{"compound": "monoclinic GaInB₃As₅", "space_group": "#8", "method": "PBE0", "calculated band gap [eV]": 1.4}
{"compound": "monoclinic GaIn₂NaI₄", "space_group": "#10", "system": "+1.5% uniaxial strain along [001]", "method": "GGA-PBEsol", "V/N [A^3/atom]": 36}